Calculated properties

compound; system; method; remark; initial-state O 1s binding energy relative to the average for oxygen in the defect-free film [eV]; O 1s binding energy shift in the initial-state approximation, relative to the same atom without the defect [eV]
a-InGaZnO4 (cooling rate 3 K/ps); "O atom (bonded to 2 In, 1 Ga and 1 Zn; 3.59 Å from the defect) at an O vacancy (charge 0; the missing O was bonded to 3 In; nearest metals In at 1.9 Å, In at 2.0 Å, In at 2.1 Å, Zn at 2.9 Å and Ga at 3.4 Å)"; r²SCAN; "not checked against measurements; a learned potential made the glass; with the core hole its sign may differ"; 0.30; 0.13